Calculated properties

## junction between In<sub>0.25</sub>Al<sub>0.625</sub>Ga<sub>0.125</sub>As<sub>0.25</sub>P<sub>0.75</sub> and In<sub>x</sub>Al<sub>1−x</sub>As (x = 0.3125) grown on In<sub>0.5625</sub>Al<sub>0.4375</sub>P(001)
HSE06 with spin–orbit coupling results
conduction band step from In<sub>0.25</sub>Al<sub>0.625</sub>Ga<sub>0.125</sub>As<sub>0.25</sub>P<sub>0.75</sub> to In<sub>0.3125</sub>Al<sub>0.6875</sub>As: 0.244 eV
valence band step from In<sub>0.3125</sub>Al<sub>0.6875</sub>As to In<sub>0.25</sub>Al<sub>0.625</sub>Ga<sub>0.125</sub>As<sub>0.25</sub>P<sub>0.75</sub>: -0.343 eV
computed bandgap of In<sub>0.25</sub>Al<sub>0.625</sub>Ga<sub>0.125</sub>As<sub>0.25</sub>P<sub>0.75</sub>: 1.93 eV
computed bandgap of In<sub>0.3125</sub>Al<sub>0.6875</sub>As: 1.83 eV